substitutional In on the B site (In_B) in freestanding monolayer h-BN by dielectric-dependent range-separated hybrid r2SCAN => charge state with the lowest formation energy at midgap EF 0.00 e, maximum stable charge state 0.00 e, minimum stable charge state -2 e
an adatom of K on free-standing monolayer 2H-WS2 by r2SCAN+rVV10 => charge state with the lowest formation energy at midgap EF 1 e
single P atom adsorbed on a suspended 2H-MoSe2 monolayer by HSE => charge state with the lowest formation energy at midgap EF 0.00 e, maximum stable charge state 1 e, minimum stable charge state -1 e
a vacancy of Mo in free-standing monolayer MoS2 (2H) under 4% biaxial tension by r2SCAN+rVV10 => charge state with the lowest formation energy at midgap EF 0.00 e
substitutional Zr on the W site next to Se vacancy in freestanding 2H-WSe2 monolayer by dielectric-dependent range-separated hybrid r2SCAN => charge state with the lowest formation energy at midgap EF -1 e, maximum stable charge state 1 e, minimum stable charge state -2 e
free-standing 1T-PtSe2 monolayer with Co at the Pt site by r2SCAN+rVV10 => charge state with the lowest formation energy at midgap EF -1 e
substitutional O2 on the Te site in a freestanding 2H-MoTe2 monolayer by rev-vdW-DF2 => charge state with the lowest formation energy at midgap EF 0.00 e
extra O atom on the surface of free-standing puckered monolayer GeS by dielectric-dependent range-separated hybrid r2SCAN (remark: a charge is only barely stable) => charge state with the lowest formation energy at midgap EF 0.00 e, maximum stable charge state 2 e, minimum stable charge state -2 e
Te substitutional at the S site of freestanding single-layer GaS by dielectric-dependent range-separated hybrid r2SCAN => charge state with the lowest formation energy at midgap EF 0.00 e, single stable charge state 0.00 e
Cl adatom defect on a suspended 1T-SnS2 monolayer by rev-vdW-DF2 => charge state with the lowest formation energy at midgap EF 1 e
Nb on Ti's site in free-standing monolayer TiS3 by HSE => charge state with the lowest formation energy at midgap EF 0.00 e, maximum stable charge state 1 e, minimum stable charge state 0.00 e
an adatom of In on free-standing monolayer 1T-HfS2 by rev-vdW-DF2 => charge state with the lowest formation energy at midgap EF 1 e